## bare θ-TaN(0001), ending in Ta, etch step NF3(g) → 2 F (each on 3 Ta) + NF (on 3 Ta) (NF3 breaking its N-F bond), 0.89 nm² cell
rev-vdW-DF2//r2SCAN+rVV10 results
remark: not checked against measurements; its electronic state is in doubt; the surface is metastable, as it has a lower form
adsorption energy of the reactant in the initial state, negative when bound: -0.39 eV
ΔE from the separated reactants to the product: -11.25 eV

## Ge(100)(2×1)-H, one H atop each dimer atom, etch step I(g) → I (on its neighbour Ge), with the surface's Ge-Ge (the named bond) parted, and Ge-H formed (the first reaction of I• near the Ge-Ge dimer bond of (*Ge)2(*GeH)GeI), surface unit cell of 1.28 nm²
HSE06-D3(BJ)//r2SCAN+rVV10 with a ωB97M-V cluster correction results
remark: r2SCAN+rVV10 missed its lab check on barriers; a barrierless path may exist; another bond may react more easily; semilocal DFT tends to lower or remove radicals' barriers; without the halogen atom's spin-orbit coupling
apparent activation barrier relative to the separated reactants: -0.44 eV